First-principles data

With r²SCAN+rVV10, we obtain for Tl5AmS4 (C2/m) a 3p-projected electron count per S site in the occupied bands of 4.6 and an occupied S 3p band center relative to the Fermi level of -2.51 eV.
Calculations on Ba2Au3AlSn4 (P-4m2, tetragonal) with r²SCAN yield a 5p-projected electron count per Ba site in the occupied bands of 6.0, an occupied Ba 5p band center relative to the Fermi level of -13.80 eV, a 5d-projected electron count per Au site in the occupied bands of 9.7, an occupied Au 5d band center relative to the Fermi level of -4.89 eV, a 3p-projected electron count per Al site in the occupied bands of 2.2 and an occupied Al 3p band center relative to the Fermi level of -3.81 eV.